Computed values

monoclinic C3Cr2Sc4Si3 in C2/c | r2SCAN | formation energy -0.54 eV per atom
orthorhombic Ba2InPd2 in Fdd2 | r2SCAN | states at the Fermi level 0.69 per eV per atom
monoclinic H3O2 in C2/c | HSE06 | calculated least direct gap 6.54 eV | calculated band gap with spin-orbit coupling 6.29 eV
monoclinic Cu2Na2PuS4 in C2/m | r2SCAN | mean Bader basin volume (Na) 9.9 Å³ | mean Bader basin volume (Cu) 12.8 Å³ | mean Bader basin volume (Pu) 18.2 Å³ | mean Bader basin volume (S) 28.8 Å³
monoclinic CaGaO5Te in C2/c | r2SCAN | quadrupole coupling size (Ga) 14.4 MHz | highest NQR line (Ga) 7.33 MHz | field gradient Vzz (Te) -4.67 ×10²¹ V/m² | field gradient's asymmetry (Te) 0.37
rhombohedral Pd2RbSe3 in R-3m | r²SCAN+rVV10 | hole mass (in the ab plane) 1.3 m_e | hole mass (along c) 7.0 m_e
orthorhombic HgSe4Zn3 in Pmn2_1 | HSE06 | calculated least direct gap 1.70 eV | calculated band gap with spin-orbit coupling 1.58 eV | calculated least direct gap with spin-orbit coupling 1.58 eV
orthorhombic CuO4PdZn in Imma | r²SCAN+U | formation energy -1.00 eV per atom
monoclinic Cl8KTl2U in P2/m | r²SCAN+rVV10 | sizes of spin moments (with spin-orbit coupling, U) 1.00 μB | net spin moment (with spin-orbit coupling) 0.93 μB per formula unit
monoclinic CeF7Ti in P2_1 | r²SCAN+U | energy above hull 5 meV/atom | density 3.81 g/cm³
triclinic AgH2PSe4 in P1 | r2SCAN | mean electron effective mass 1.30 electron masses
orthorhombic Ag3Y2Zn in Pmm2 | r2SCAN | plasma frequency 4.50 eV | rms Fermi velocity 5.05 ×10⁵ m/s | resistivity times mean free path 13.4 ×10⁻¹⁶ Ω m² | lowest plasma frequency 4.01 eV | highest plasma frequency 5.05 eV | resistivity times mean free path along best axis 11.6 ×10⁻¹⁶ Ω m²
hexagonal Fe3GaNb2 in P6_3/mmc | r2SCAN | volume 13.9 Å³ per atom
MgMnO2 in R-3m | r²SCAN+U | electrons per atom (filled shells, Mn 3d) 5.2 | band centre from the valence band top (filled shells, Mn 3d) -2.71 eV | electrons per atom (filled shells, O 2p) 5.4 | band centre from the valence band top (filled shells, O 2p) -3.74 eV
TiTaN in Pnma | r2SCAN | interband ε2 (0.5 eV) 61 | interband ε2 (0.75 eV) 51 | interband ε2 (1 eV) 44 | interband ε2 (1.25 eV) 31 | interband ε2 (1.5 eV) 26 | interband ε2 (2 eV) 21
tetragonal As3GeIr4La2 in P-4m2 | r2SCAN | states at the Fermi level 0.52 per eV per atom
trigonal AlLa3Zn2 in P-3m1 | r2SCAN | volume 26.9 Å³ per atom
Ca2YZn9 in R-3m | r2SCAN | interband ε2 (0.5 eV) 80 | interband ε2 (0.75 eV) 41 | interband ε2 (1 eV) 41 | interband ε2 (1.25 eV) 41 | interband ε2 (1.5 eV) 29 | interband ε2 (2 eV) 15
Ba2ZrRuO6 in Fm-3m | r2SCAN | calculated whole band gap of the insulating spin 2.59 eV
rhombohedral Br12PdY7 in R-3 | r²SCAN+rVV10 | energy above hull 23 meV/atom | cohesive energy 4.45 eV/atom | density 4.61 g/cm³
tetragonal AgLa4Zn3 in P4/mmm | r2SCAN | electrons per atom (filled shells, Zn 3d) 9.9 | band centre from the Fermi level (filled shells, Zn 3d) -7.15 eV
tetragonal AlAu6Sr in P4/mmm | r2SCAN | nearest neighbours (Au–Al) 2.59 Å | nearest neighbours (Au–Au) 2.67 Å | nearest neighbours (Sr–Au) 3.23 Å
K2CePuO6 in Fm-3m | r2SCAN | distance to the next valence band of its spin 0.89 eV
monoclinic AgCs2F3 in C2/c | r²SCAN shifted to the HSE06 gap | refractive index at long wavelengths 1.57 | electronic permittivity 2.45 | refractive index at 589 nm 1.58 | birefringence at long wavelengths 0.006 | birefringence at 589 nm 0.007 | Abbe number 53